When a Mo substitutional on Ti (Mo_Ti) (site 2 of 2) in Ba₂LaTi₃O₉ (space group P2/m) (1 out of 6) is calculated with DFT-PBEsol, the density of states within about 0.4 eV of the Fermi level is 0.197 states/eV per atom, the spin polarisation near the Fermi level is -5.72 %, the net spin moment of the cell is 1.763 μB and the largest spin moment on one atom is 0.867 μB. We ran DFT-HSE06 on Sr₂Ca₃LaTe₆ (space group C2/m) and found that its density of states within about 0.4 eV of the Fermi level is 0.221 states/eV per atom. When a neutral Pd vacancy in Mg4RhPd2Ag (space group R-3m) (32-atom cell, from the pure elements) is calculated with DFT (LDA) (remark: doubtful: it includes the strain energy of another functional's geometry), the formation energy is 1.78 eV. We ran DFT-HSE06 on a W substitutional on Sc (W_Sc) (next to 9 Ag and 1 Au) in Sc₂AuAg₃ (space group P4mm) (1 out of 8) and found that its substitution energy is 4.30 eV. When PtSiS₃ (space group C2/m) is calculated with r2SCAN+rVV10, the mean distance from Pt to its 4 nearest neighbours is 2.323 Å. We ran HSE12s on Fe3Pt2Ni (space group C2/m) and found that its magnetic moment is 1.95 μB per atom. When the (10-10) surface plane of RhCo₃Pt₂ (space group P-3m1) (4.6 Å thick film) is calculated with SOGGA, the work function is 5.04 eV. We ran SevenNet-0 (machine-learned potential) on VCo₄Al₅ (space group P4/mmm) and found that its formation energy is -0.56 eV per atom. We ran DFT-PBEsol on the (001) surface plane of Ba₄ZnO (space group Cmcm) (10.7 Å thick film) and found that its density of states within about 0.2 eV of the Fermi level is 1.000 states/eV per atom. We ran DFT-PBEsol on a (100)-cut slab of WRh₂Co (t_film ≈ 8 Å, surface ∥ parent {0001}_hex) and found that its magnetic moment is 0.23 μB per atom. When Nb₃Te (space group Pm-3n) is calculated with DFT-HSE06, the calculated band gap is 0.00 eV. Experiment gives it a band gap of 0 eV (A15, a metal, no gap). When YMo2W2Cu3O12 (space group C2/m) is calculated with DFT-r2SCAN, the magnetic moment is 0.22 μB per atom. When the (11-20) surface plane of chromium mononitride (space group P6₃/mmc) (6.6 Å thick film) is calculated with DFT (LDA), the density of states within about 0.2 eV of the Fermi level is 0.855 states/eV per atom, the spin polarisation near the Fermi level is -3.78 % and the largest spin moment on one atom is 0.672 μB. We ran Stillinger-Weber (force field) on Hg4ZnS5 (space group I-4m2) and found that its lowest optical phonon at the zone centre (negative if imaginary) is 35.26 cm⁻¹. When Y₂V₂O₇ (space group Fd-3m) is calculated with PBEsol+DMFT, the largest lasting moment of a d shell in the paramagnet is 0.986 μB and the largest instantaneous moment of a d shell is 1.522 μB. We ran MS-B86bl on a neutral missing Te atom (v_Te) in Sc₃Sb₂Te (space group P6₃/mmc) (simulation box of 48 atoms) and found that its density of states within about 0.4 eV of the Fermi level is 0.414 states/eV per atom. When a P substitutional on S (P_S) in In₅Te₂Se₂S (space group R3m) (1 out of 4) is calculated with r2SCAN+D4+SOC, the density of states within about 0.4 eV of the Fermi level is 0.378 states/eV per atom. We ran PET-OMAD-S (machine-learned potential) on Ba₈Cu₅AuZn₂ (space group Fmm2) (remark: doubtful: it relaxed to a cell whose proportions differ from the given one's by over 8%) and found that its formation energy is -0.08 eV per atom. We ran r2SCAN+rVV10 on W2NCl8 (space group P-1) and found that its density of states within about 0.4 eV of the Fermi level is 0.489 states/eV per atom. We ran DFT-r2SCAN on P substituting for Se in zinc-blende HgSe (space group F-43m) (1 in 27) and found that its lattice constant a is 6.170 Å, its mean distance from the doped site to its 4 nearest neighbours is 2.457 Å and its change in volume per atom is -0.716 %. When an O substitutional on F (O_F) (site 2 of 4) in BaFe₂F₈ (space group C2) (1 out of 24) is calculated with r2SCAN+rVV10, the net spin moment of the cell is 1 μB and the largest spin moment on one atom is 4.112 μB. When Nb substituting for Mo in TiMoNi2Al4 (space group Pmm2) (1 in 4) is calculated with DFT-HSE06, the density of states within about 0.4 eV of the Fermi level is 0.440 states/eV per atom. When the (110) surface of TiRu2Al (space group P4/mmm) (8.5 Å film) is calculated with DFT-r2SCAN, the mean distance to the nearest neighbour is 2.577 Å, the distance between the film's outermost nuclei is 6.385 Å and the shortest distance between two atoms is 2.559 Å. When CaAu₂GaAl (space group P4/nmm) is calculated with r2SCAN+SOC, the formation energy is -0.69 eV per atom. When a neutral Hf-on-Ta antisite defect (Hf_Ta) (site 1 of 2) in HfZr₃Ta₂N₆ (space group Cm) (simulation box of 36 atoms) is calculated with DFT-HSE06, the density of states within about 0.4 eV of the Fermi level is 0.266 states/eV per atom. We ran HISS on Rb6Ag3Cr3Se2Cl16 (space group P1) (middle pair) (remark: doubtful: the run may have ended in a false, metastable or unconverged electronic or spin state) and found that its calculated widest gap near the Fermi level is 1.379 eV, its calculated gap between filled and empty levels is 1.379 eV and its net spin moment of the cell is 9 μB. We ran DFT-PBEsol on the (11-20) surface plane of BaPd₂Ga (space group R-3m) (8.8 Å thick film) (remark: doubtful) and found that its density of states within about 0.2 eV of the Fermi level is 0.529 states/eV per atom. We ran DFT (LDA) on a Pb substitutional on Ga (Pb_Ga) in Ta₁₀Ga₆C (space group P-31m) (1 out of 12) and found that its density of states within about 0.4 eV of the Fermi level is 0.441 states/eV per atom. When a Mg substitutional on Ca (Mg_Ca) in CaRu₂P₂ (space group I4/mmm) (1 out of 5) is calculated with DFT-HSE06, the substitution energy is 1.38 eV. When chalcopyrite cadmium silicon phosphide is calculated with SevenNet-0 (machine-learned potential), the formation energy is -0.23 eV per atom. Experiment gives it a formation enthalpy of -108.8 kJ/mol, or -0.2819 eV/atom. We ran DFT-r2SCAN on a Sc substitutional on Ta (Sc_Ta) in Ta₆GaSb (space group Pm-3) (1 out of 24) and found that its substitution energy is 0.14 eV. We ran r2SCAN+rVV10 on a P substitutional on Te (P_Te) (site 4 of 4) in Sn₄AsTe₇ (space group P-3m1) (1 out of 21) and found that its lattice constant a is 4.201 Å, its lattice constant c is 23.99 Å, its mean distance from the doped site to its 6 nearest neighbours is 2.879 Å and its change in volume per atom is -1.578 %.